DFT results

B2GP-PLYP-D3(BJ)//ωB97X-D3(BJ) gives the gas-phase ion-pair formation e⁻ + HiPr-fmd → CH3CHNHCHNCH(CH3)2⁺ + CH3⁻ + e⁻ (parent molecule: N,N'-diisopropylformamidine) (remark: not checked against measurements) a thermochemical threshold energy at 0 K of 9.12 eV.
CCSD(T)//ωB97X-D3(BJ) gives the gas-phase dissociative electron attachment e⁻ + GaH2(NMe2) → GaH(NMe2) + H⁻ (remark: not checked against measurements) a thermochemical threshold energy at 0 K of 2.79 eV.
r2SCAN-D4//ωB97X-D3(BJ) predicts that the gas-phase dissociative ionization e⁻ + Fe(CO)3(NMe3) → Fe(CO)3 + NMe3⁺ + 2 e⁻ (remark: not checked against measurements) has a thermochemical threshold energy at 0 K of 8.96 eV.
PBE0-D3(BJ)//ωB97X-D3(BJ) predicts that the gas-phase dissociative ionization e⁻ + Sn(iPr)(NMe2)2 → Sn(iPr)(NMe2)⁺ + NMe2 + 2 e⁻ (remark: not checked against measurements) has a thermochemical threshold energy at 0 K of 8.17 eV.
B2GP-PLYP-D3(BJ)//ωB97X-D3(BJ) predicts that neutral loss of PH3 on electron ionization of gaseous ZnCl2(PH3) (products: ZnCl2⁺ + PH3 + 2 e⁻) (remark: not checked against measurements) has a thermochemical threshold energy at 0 K of 12.14 eV.
r2SCAN-D4//ωB97X-D3(BJ) predicts that the gas-phase dissociative ionization e⁻ + GaCl(OiPr) → Ga(OiPr) + Cl⁺ + 2 e⁻ (remark: not checked against measurements) has a thermochemical threshold energy at 0 K of 15.42 eV.
CCSD(T)//ωB97X-D3(BJ) predicts that the gas-phase ion-pair formation e⁻ + SnH(OMe)2 → SnH(OMe)⁻ + OCH3⁺ (rearranged) + e⁻ (remark: not checked against measurements) has a thermochemical threshold energy at 0 K of 8.04 eV.
B2GP-PLYP-D3(BJ)//ωB97X-D3(BJ) gives the gas-phase dissociative ionization e⁻ + Ir(iPr-amd)(CO) → Ir(CO)⁺ + iPr-amd + 2 e⁻ (iPr-amd: N,N'-diisopropylacetamidinato) (remark: not checked against measurements) a thermochemical threshold energy at 0 K of 12.72 eV.
B2GP-PLYP-D3(BJ)//ωB97X-D3(BJ) gives the gas-phase dissociative ionization e⁻ + Zn(SiMe3)2 → Zn(SiMe3)⁺ + SiMe3 + 2 e⁻ (remark: not checked against measurements) a thermochemical threshold energy at 0 K of 8.53 eV.
r2SCAN-D4//ωB97X-D3(BJ) gives the ReOCl3 + O⁻ channel of DEA to gaseous ReO2Cl3 (remark: not checked against measurements) a thermochemical threshold energy at 0 K of 3.44 eV.
CCSD(T)//ωB97X-D3(BJ) gives the gas-phase dissociative ionization e⁻ + Ga(NMe3) → Ga + NMe3⁺ + 2 e⁻ (remark: not checked against measurements) a thermochemical threshold energy at 0 K of 8.32 eV.
PBE0-D3(BJ)//ωB97X-D3(BJ) gives the gas-phase reaction e + CoCl2(C2H4) → C2H4⁺ + CoCl2 + 2e (remark: not checked against measurements) a thermochemical threshold energy at 0 K of 10.81 eV.
B2GP-PLYP-D3(BJ)//ωB97X-D3(BJ) gives the gas-phase dissociative ionization e⁻ + Zn(allyl)Me → Zn(allyl)⁺ + CH3 + 2 e⁻ (remark: not checked against measurements) a thermochemical threshold energy at 0 K of 9.85 eV.
ωB97M-V//ωB97X-D3(BJ) predicts that neutral loss of PH3 on electron ionization of gaseous Pt(CO)3(PH3) (products: Pt(CO)3⁺ + PH3 + 2 e⁻) (remark: not checked against measurements) has a thermochemical threshold energy at 0 K of 9.04 eV.
B2GP-PLYP-D3(BJ)//ωB97X-D3(BJ) gives the gas-phase ion-pair formation e⁻ + InMe3(NH3) → InMe2(NH3)⁺ + CH3⁻ + e⁻ (remark: not checked against measurements) a thermochemical threshold energy at 0 K of 7.82 eV.
ωB97M-V//ωB97X-D3(BJ) predicts that the gas-phase dissociative ionization e⁻ + Si(nPr)(OMe)3 → Si(nPr)(OMe)2 + OCH3⁺ (rearranged) + 2 e⁻ (remark: not checked against measurements) has a thermochemical threshold energy at 0 K of 12.44 eV.
r2SCAN-D4//ωB97X-D3(BJ) gives the gas-phase ion-pair formation e⁻ + SnH2(NMe3) → SnH2⁻ + NMe3⁺ + e⁻ (remark: not checked against measurements) a thermochemical threshold energy at 0 K of 7.21 eV.
B2GP-PLYP-D3(BJ)//ωB97X-D3(BJ) predicts that the gas-phase ion-pair formation e⁻ + MoCp2Cl → MoCp2⁺ + Cl⁻ + e⁻ (remark: not checked against measurements) has a thermochemical threshold energy at 0 K of 6.03 eV.
r2SCAN-D4//ωB97X-D3(BJ) predicts that the gas-phase electron-impact dissociative ionization TaHF2 + e⁻ → F⁺ + TaHF + 2e⁻ (remark: not checked against measurements; a ground state's spin is unsure) has a thermochemical threshold energy at 0 K of 24.51 eV.
r2SCAN-D4//ωB97X-D3(BJ) predicts that the gas-phase dissociative electron attachment e⁻ + AlCl(OEt) → Al(OEt) + Cl⁻ (remark: not checked against measurements) has a thermochemical threshold energy at 0 K of -0.29 eV.
PBE0-D3(BJ)//ωB97X-D3(BJ) gives the gas-phase dissociative electron attachment e⁻ + As(tBu)Cl2 → As(tBu)Cl⁻ + Cl (remark: not checked against measurements) a thermochemical threshold energy at 0 K of 2.09 eV.
B2GP-PLYP-D3(BJ)//ωB97X-D3(BJ) gives the gas-phase ion-pair formation e⁻ + La(OMe) → La⁺ + OCH3⁻ + e⁻ (remark: not checked against measurements; an atom's spin-orbit lowering may be too small) a thermochemical threshold energy at 0 K of 9.12 eV.
r2SCAN-D4//ωB97X-D3(BJ) predicts that the gas-phase dissociative ionization e⁻ + HfCl4(py) → HfCl4⁺ + pyridine + 2 e⁻ (py: pyridine) (remark: not checked against measurements) has a thermochemical threshold energy at 0 K of 12.17 eV.
CCSD(T)//ωB97X-D3(BJ) gives the gas-phase dissociative electron attachment e⁻ + CMe2 → CMe⁻ + CH3 (remark: not checked against measurements; a ground state's spin is unsure) a thermochemical threshold energy at 0 K of 2.98 eV.
ωB97M-V//ωB97X-D3(BJ) predicts that the gas-phase dissociative electron attachment e⁻ + WO2(NEtMe)2 → WO2(NEtMe) + NEtMe⁻ (remark: not checked against measurements) has a thermochemical threshold energy at 0 K of 3.22 eV.
r2SCAN-D4//ωB97X-D3(BJ) gives the gas-phase dissociative ionization e⁻ + AsMe2(NCO) → AsMe2 + NCO⁺ + 2 e⁻ (remark: not checked against measurements) a thermochemical threshold energy at 0 K of 15.10 eV.
B2GP-PLYP-D3(BJ)//ωB97X-D3(BJ) gives the gas-phase ion-pair formation e⁻ + YCl2(OiPr) → YCl2⁻ + OiPr⁺ (rearranged) + e⁻ (remark: not checked against measurements) a thermochemical threshold energy at 0 K of 9.21 eV.
B2GP-PLYP-D3(BJ)//ωB97X-D3(BJ) gives the gas-phase electron-impact dissociative ionization SF5 + e⁻ → F⁺ + SF4 + 2e⁻ (remark: not checked against measurements) a thermochemical threshold energy at 0 K of 18.98 eV.
B2GP-PLYP-D3(BJ)//ωB97X-D3(BJ) predicts that the gas-phase dissociative ionization e⁻ + SiF3(OtBu) → SiF2(OtBu) + F⁺ + 2 e⁻ (remark: not checked against measurements) has a thermochemical threshold energy at 0 K of 24.36 eV.
PBE0-D3(BJ)//ωB97X-D3(BJ) predicts that the O-loss channel forming AsBr2⁻ in DEA to gaseous AsOBr2 (remark: not checked against measurements; a ground state's spin is unsure) has a thermochemical threshold energy at 0 K of 1.51 eV.
PBE0-D3(BJ)//ωB97X-D3(BJ) predicts that the gas-phase ion-pair formation e⁻ + Ru(allyl)Br(CO)3 → Ru(allyl)Br(CO)2⁻ + CO⁺ + e⁻ (remark: not checked against measurements) has a thermochemical threshold energy at 0 K of 13.54 eV.
r2SCAN-D4//ωB97X-D3(BJ) predicts that the gas-phase ion-pair formation e⁻ + MeSH → CH2SH⁺ + H⁻ + e⁻ (parent molecule: methanethiol) (remark: not checked against measurements) has a thermochemical threshold energy at 0 K of 10.85 eV.